Simulation summary

r²SCAN+rVV10 run on clean, 2×1-reconstructed (001) face of silicon, band of the Ge-B stretch of BH2 bonded to two Ge (mixed with the skeletal bend at GeH bonded to B, Ge and two Si; the higher in wavenumber of 2 such; one mode per cell) at the reacting site after the step BH3(g) → BH2* + H* (at the two atoms of one dimer (bare Ge and bare Ge)), 2.4 nm² cell (remark: the product may have lower forms) finished: harmonic frequency = 595 cm⁻¹, harmonic frequency with H replaced by D = 517 cm⁻¹
GGA-PBEsol run on β-Si₃N₄(0001) with 6.0 NH₂/nm² and 6.0 NH/nm², band of the symmetric N-H stretch of weakly hydrogen-bonded NH2 bonded to Hf and Si (one mode per cell) at the reacting site after the step N-HfCl3* + NH3 → N-HfCl2(NH2)* + HCl (earlier: HfCl4 binds at N-H and loses Cl as HCl), 1.5 nm² cell (remark: such values missed their lab check in r2SCAN+rVV10; the product may have lower forms) finished: harmonic frequency = 3379 cm⁻¹
PBEsol at r²SCAN's lattice run on low quartz (silicon(IV) oxide), C_O–Mg_Si pair, charge 0, C1 symmetry, local vibrational mode: the only one, mainly a stretch of O-C (remark: its lab check passed, but had no case like this; the ground state's spin is unsure; may lie within the host's longitudinal optical band) finished: harmonic vibrational frequency = 1322 cm⁻¹
r²SCAN+rVV10 run on HfO₂(1̄11) (monoclinic, hydroxylated, terminal OH 2.3/nm², bridging OH 2.3/nm²), band of the antisymmetric N-C stretch of CH3 bonded to N (mixed with the rock of CH3 bonded to N; skeletal bend at Si bonded to two C, N and O; one mode per cell) at the reacting site after the step O-H* + SiMe2(NMe2)2 → O-SiMe2(NMe2)* + HNMe2, 1.3 nm² cell (remark: such values missed their lab check in r2SCAN+rVV10; the product may have lower forms) finished: harmonic frequency = 1034 cm⁻¹